DFT results

pristine Ru(0001), N atom (bonded to 2 C and Ta; one of 2 alike) of intact adsorbed Ta(NMe2)5, at a coverage of 0.99/nm²
functional: RPBE ΔSCF on r2SCAN+rVV10 geometries
remark: not checked against measurements; at best metastable, as a reacted form is lower; the hole is probably overscreened in this small cell; a charge-transfer final state, so the main line may lie higher
core-level N 1s binding-energy shift (relative to N bonded to 2 C and Ta in gaseous Ta(NMe2)5, 1.44, 1.45 and 2.03 Å from its heavy neighbours, after adding the adsorbate-free surface's work function): -0.01 eV

amorphous indium gallium zinc oxide with an atomic ratio of In:Ga:Zn = 2:1:1, O atom (bonded to 2 In and 1 Zn; 3.57 Å from the defect) at interstitial H (charge -1; as H on metal; nearest metals Zn at 1.6 Å, In at 2.1 Å, Ga at 2.7 Å, Zn at 2.8 Å and In at 3.2 Å)
functional: DFT-r2SCAN
remark: not checked against measurements; a learned potential made the glass; usually not the lowest form at this charge; without the cell's charged background, about 0.2 eV higher per unit of positive charge; with the core hole its sign may differ
initial-state O 1s binding-energy shift (relative to its element's mean in the defect-free film): -0.43 eV
initial-state O 1s binding-energy shift (relative to the same atom without the defect): -0.28 eV